Computed values

A nearest-neighbor O_i–Sn_Si pair in α-quartz SiO2 (q = -2) was studied in DFT (r2SCAN), where its O Bader charge (one atom, 1.0 Å from the defect center) equals -1.51 e, its O Bader charge (one atom, 2.0 Å from the defect center) equals -1.42 e, its O Bader charge (one atom, 2.2 Å from the defect center) equals -1.47 e, its Si Bader charge (one atom, 2.2 Å from the defect center) equals 3.21 e, its O Bader charge (one atom, 2.7 Å from the defect center) equals -1.48 e and its O Bader charge (one atom, 2.8 Å from the defect center) equals -1.48 e.